crystal & space group & functional & remark & result & experiment \\
\hline
LiTaO$_3$ & P2$_1$3, No. 198 & HSE06 hybrid DFT & - & theoretical E$_g$^dir 5.31 eV; theoretical E$_g$^SOC 5.10 eV; theoretical lowest direct bandgap including spin-orbit interaction 5.22 eV & LiTaO3 (R3c): smallest direct gap = 4.9 eV (298 K), band gap = 4.7 eV \\
K$_2$PrSmS$_4$ & P2/m, No. 10 & HSE06 hybrid DFT & 4f levels left out & theoretical E$_g$^dir 3.12 eV & - \\
Rb3Dy3PaS8 & R-3m & r2SCAN+rVV10 & 4f levels left out & theoretical E$_g$^dir 0.55 eV & - \\
CH3CoNa3O7P2 & P2_1/m, No. 11 & HSE06 hybrid DFT & - & theoretical E$_g$^dir 4.70 eV & - \\
In2ZrF6 & C2/m & HSE06 hybrid DFT & - & theoretical E$_g$^dir 3.73 eV; theoretical E$_g$^SOC 3.23 eV & - \\
Cu$_2$BeSnTe$_4$ & I-4, No. 82 & HSE06 hybrid DFT & - & theoretical E$_g$^dir 0.99 eV; theoretical E$_g$^SOC 0.53 eV; theoretical lowest direct bandgap including spin-orbit interaction 0.74 eV & - \\
vacancy-ordered double perovskite Cs$_2$HfI$_6$ & - & HSE06 hybrid DFT & - & theoretical E$_g$^dir 3.05 eV; theoretical E$_g$^SOC 2.79 eV; theoretical lowest direct bandgap including spin-orbit interaction 2.79 eV & - \\
Al$_{10}$Si$_2$O$_{19}$ & Pm, No. 6 & HSE06 hybrid DFT & - & theoretical E$_g$^dir 5.54 eV; theoretical E$_g$^SOC 5.54 eV & - \\